{"formula": "orthorhombic Fe-Ir compound FeIr3", "sg": "#44", "xc": "r2SCAN", "magnetic moment [μB per atom]": 0.00}
{"formula": "rhombohedral RbNiVO4 (rubidium nickel vanadium oxide)", "sg": "#148", "xc": "r²SCAN+U", "magnetic moment [μB per atom]": 0.00}
{"formula": "triclinic CaMn2O4 (calcium manganese oxide)", "sg": "#2", "xc": "r²SCAN+U", "magnetic moment [μB per atom]": 0.00}
{"formula": "trigonal CaGaNpCl6 (calcium gallium neptunium chloride)", "sg": "#163", "xc": "r²SCAN+U", "magnetic moment [μB per atom]": 0.44}